Q: What does RPBE at r2SCAN's lattice give for Al on Ga's site next to interstitial Ga in β-Ga2O3 (C2/m) (charge +1, at a 4-fold site of Ga, Cs symmetry) (remark: the structure may be metastable in r2SCAN)?
A: The mean separation of the defect's aluminum atom from 3 neighbouring oxygen atoms is 1.745 Å.

Q: What does HSE06 at r2SCAN's lattice give for a Zr(Y)-Al(Y) pair in cubic yttrium oxide (Ia-3, No. 206) (charge -1, C1 symmetry) (remark: the structure may be metastable in r2SCAN)?
A: The mean separation of the defect's aluminum atom from 3 neighbouring oxygen atoms is 1.847 Å.